An O atom (bonded to 1 Ga and 2 Zn; 2.43 Å from the defect) at an O vacancy (charge +2; the missing O was bonded to 2 Ga and 1 Zn; nearest metals Ga at 1.8 Å, Ga at 2.0 Å, Zn at 2.3 Å, Zn at 3.0 Å and Zn at 3.7 Å) in low-density amorphous InGaZnO4 (5.24 g/cm³) was studied in r2SCAN meta-GGA (remark: such values missed their lab check; a learned potential made the glass; includes a lasting rearrangement of the glass), where its quadrupole coupling C_Q of ¹⁷O equals -5.08 MHz and its field-gradient asymmetry η equals 0.89.

Within HSE06 ΔSCF on r²SCAN+rVV10 geometries, a C atom (in C4F6; bonded to F and 2 C, and to Si of the surface) of reacted hexafluorobutadiene (inserted into a surface Si-O bond) on dried amorphous SiO2, with strained, exposed Si and 1.4 free OH per nm² (coverage 0.69 per nm²) (remark: its lab check passed, but had no case like this; one small patch, and a learned potential made the glass; the surface is metastable, as it has a lower form; other products may be lower) is found to have a core-level C 1s binding energy (from the vacuum level of the adsorbate-free surface, calibrated to one measured line) of 293.53 eV.

Ru_2 on Cl-terminated Si(100)-(2×1), one Cl per dimer atom (minimum-energy geometry found, adsorbate–surface reaction allowed) was studied in r²SCAN+rVV10 (remark: may include a change of the surface itself; an atom lies within the surface; it reacts with the surface, and a lower structure may well be missing), where its shortest Ru-Ru distance within the cluster equals 2.65 Å, its shortest distance to a surface Si atom equals 2.25 Å, its net Hirshfeld spin moment on the cluster equals 0.0 μB and its adhesion energy against the free cluster frozen in this shape (positive if bound) equals 8.14 eV.

Within r²SCAN on HSE06 geometries, cobalt on the hafnium site in baddeleyite-type hafnium dioxide (charge +1, spin 1, about C1 symmetry, nucleus: Hf with 7 O at 2.03 to 2.37 Å, 4.1 Å from the atom with the most spin) (remark: a lower, rearranged state exists; the ground state is unsure) is found to have a net spin on the atom (in its Voronoi cell) of -0.009 electrons.

Within r²SCAN+rVV10//rev-vdW-DF2, the reaction Ru(CH2C(CH)CH2)(cymene)* → Ru(cymene)* + CH2C(CH)CH2* on Ru(0001) (cymene: p-cymene) (remark: the same calculation in rev-vdW-DF2 missed its lab check) is found to have an activation barrier from the adsorbed reactant of 0.38 eV.